DFT results

Compound & Symmetry & System & Method & Remark & Result \\
\hline
fluorinated m-ZrO$_{2}$($\bar{1}$11) with 18.0 F/nm² & - & reaction ZrBr2* + F* + HBr(g) → ZrBr3* + HF(g) at a top Zr atom (originally bonded to 6 F; already out on the surface, 6.4 Å from its lattice site), for a reconstructed variant of the surface, lateral cell area 1.33 nm² & RPBE//r²SCAN+rVV10 & not checked against measurements; the surface has many rebuilt forms, and lower ones may exist; the surface is metastable, as it has a lower form & reaction energy of the ligand's uptake 0.35 eV \\
clean m-HfO$_{2}$($\bar{1}$11) & - & surface Hf atom (bonded to 6 O, and to Cl of the adsorbate; 1.3 Å below the adsorbate-free surface's top heavy atom; one of 3 alike) beside the adsorbed product of the step SiCl4 → SiCl3* + Cl*, surface coverage 0.76 nm⁻² & r²SCAN ΔSCF on r²SCAN+rVV10 geometries & its lab check passed, but had no case like this; the product may have lower forms; less sure for a transition metal in a compound & core-level Hf 4f7/2 binding-energy shift (relative to the substrate's own line) 0.09 eV; initial-state part of the Hf 4f7/2 shift (relative to the substrate's own line) 0.05 eV; final-state (screening) part of the Hf 4f7/2 shift (relative to the substrate's own line) 0.04 eV \\
α-cristobalite SiO$_{2}$(101) with 4.9 Q3 silanols (single Si-OH) per nm² & - & reaction Ni(CO)4 → Ni(CO)3* + CO (neutral ligand's displacement), 1.63 nm² surface cell & r²SCAN+rVV10 & - & zero-point correction to the activation barrier (from the adsorbed state) -0.06 eV; zero-point correction to the transition-state energy (relative to the separated reactants) -0.04 eV; zero-point correction to the adsorption energy before reaction 0.02 eV; zero-point correction to the reaction energy (from the separated reactants to the separated products) -0.05 eV \\
α-Al2O3 & R-3c & interstitial Ru, charge +3, spin 1/2, about C1 symmetry, nucleus: Ru with 6 O at 1.93 to 2.07 Å and 1 Al at 2.26 Å, part of the defect and with the most spin & r²SCAN on HSE06 geometries & not checked against measurements & quadrupole coupling eQVzz/h of ¹⁰¹Ru -177 MHz \\
amorphous In-Ga-Zn-O (In:Ga:Zn = 1:4:1) & - & O atom (bonded to 3 Ga; 3.71 Å from the defect) at an O vacancy holding one H (charge -1; as H on metal; the missing O was bonded to 1 In, 2 Ga and 1 Zn; nearest metals Zn at 2.1 Å, In at 2.2 Å, Ga at 2.2 Å, Ga at 2.8 Å and Zn at 3.1 Å) & LAK on r²SCAN geometries & such values missed their lab check; a learned potential made the glass; it may ionize in a larger cell; metals trap two of the electrons, and in HSE06 such forms are almost never as stable as charge +1 & quadrupole coupling C_Q of ¹⁷O 2.39 MHz \\
hydrogen interstitial close to the amorphous La$_{2}$O$_{3}$/amorphous HfO$_{2}$ interface & - & site in a-La$_{2}$O$_{3}$ at 6.3 Å from interface no. 2, bound to 1 O in the +1 state and to 4 La in the -1 state & HISS & one site in one model; a metastable level in HSE06; the H stays a proton, with its electrons on the stack's own atoms; its depth differs with its charge; the same calculation in HSE06 missed its lab check & transition level above valence band of amorphous La2O3 (0/-1) 2.79 eV \\
amorphous In-Ga-Zn-O (In:Ga:Zn = 4:2:3) & - & O atom (neighbours Ga at 1.97 Å (which has 5 O), Zn at 2.06 Å (5 O), In at 2.17 Å (6 O), In at 2.20 Å (5 O)), defect-free quenched configuration #6, spectral broadening 1 eV, measured ZnO peak used as the energy calibration standard & LAK with a full core hole on r²SCAN geometries & not checked against measurements; a learned potential made the glass & peak cross-section of the O K-edge absorption (1st of 3 peaks) 1.05 Mb; peak cross-section of the O K-edge absorption (2nd of 3 peaks) 0.72 Mb; peak cross-section of the O K-edge absorption (3rd of 3 peaks) 0.75 Mb \\
hexagonal GaN & - & Pd$_\text{Ga}$ defect, charge +1, spin 1, about C3v symmetry, nucleus: Ga with 4 N at 1.94 to 1.99 Å, 5.14 Å from the atom with the most spin & DD-PBE0 on HSE06 geometries & - & quadrupole coupling eQVzz/h of ⁶⁹Ga 10.0 MHz; net spin on the atom (in its Voronoi cell) 0.000 electrons \\